wurtzite GaN in P63mc, In on Ga's site next to Li on Ga's site, charge 0, spin 1, about C1 symmetry, nucleus: Ga with 4 N at 1.91 to 1.96 Å, 1.96 Å from the atom with the most spin; HSE06 (remark: the isotropic part lacks core polarization); A_iso(⁶⁹Ga): -47.4 MHz; ⁶⁹Ga anisotropic hyperfine parameter b (A∥ = a + 2b): 1.14 MHz
beta-Ga2O3 in C2/m, Hf on Ga's site next to a vacancy of Ga, charge 0, spin 1, on the Ga site with 4 O at a mean 1.84 Å and the Ga site with 4 O at a mean 1.84 Å, about C2h symmetry, nucleus: Ga with 4 O at 1.83 to 1.88 Å, 3.28 Å from the atom with the most spin, mean of 4 alike; PBEsol on HSE06 geometries (remark: the isotropic part lacks core polarization); A_iso(⁶⁹Ga): -2.46 MHz; ⁶⁹Ga anisotropic hyperfine parameter b (A∥ = a + 2b): 0.19 MHz